DFT (r2SCAN) gives an O atom (bonded to 3 In; 3.94 Å from the defect) at interstitial H (charge -1; as H on metal; nearest metals In at 1.8 Å, Ga at 2.7 Å, Zn at 2.9 Å, Ga at 2.9 Å and In at 2.9 Å) in amorphous InGaZnO4 (cooled at 3 K/ps) (remark: such values missed their lab check; a learned potential made the glass; usually not the lowest form at this charge; includes a lasting rearrangement of the glass) a C_Q(¹⁷O) of 5.38 MHz and a quadrupole asymmetry parameter η of 0.50.